DFT results

PBEsol gives HfSeI2 in R3m (remark: doubtful: it relaxed to a cell whose proportions differ from the given one's by over 8%) a bulk modulus B of 21 GPa.
SevenNet-0 (machine-learned potential) predicts that HfNF in R-3m has a bulk modulus B of 187 GPa.
SevenNet-l3i5 (machine-learned potential) gives InZrNbC in P-3m1 a bulk modulus B of 123 GPa.
PBEsol predicts that ordered Mg₁.₅Hg₀.₅Au in P4/mmm (with the lattice vectors of Mg₃IrAu₂) has a bulk modulus B of 131 GPa.
PBEsol gives SnGa₂Rh₂ in P-3m1 a bulk modulus B of 137 GPa.
PBEsol predicts that NaIrS2 in P-3m1 has a bulk modulus B of 78 GPa.
SevenNet-l3i5 (machine-learned potential) gives Pd₁₁Mn₃ in C2/m a bulk modulus B of 116 GPa.
MACE-MPA-0 (machine-learned potential) predicts that GaNi₃Co₄ in I4/mmm has a bulk modulus B of 190 GPa.
r2SCAN predicts that ordered In₀.₄Ga₀.₂Al₀.₄As in I-4m2 has a bulk modulus B of 68 GPa.
r2SCAN gives InIr₇ in Fm-3m (with the lattice vectors of Pt₇In) a bulk modulus B of 235 GPa.
PET-MAD-S 1.6 (machine-learned potential) predicts that cubic NiP2 in Pa-3 has a bulk modulus B of 152 GPa.
PET-MAD-S 1.6 (machine-learned potential) predicts that Pd₂Pt₂Ba₂Sb₃ in I-4m2 has a bulk modulus B of 80 GPa.
MACE-MPA-0 (machine-learned potential) gives MoCrTa₄ in Amm2 a bulk modulus B of 246 GPa.
r2SCAN+rVV10 gives ordered TiS₀.₅Se₀.₅Te in R3m a bulk modulus B of 37 GPa.
r2SCAN gives AuCs₂As in Cmcm a bulk modulus B of 18 GPa.
MACE-MPA-0 (machine-learned potential) predicts that ordered Si₀.₅Sn₀.₅ in P6₃mc has a bulk modulus B of 69 GPa.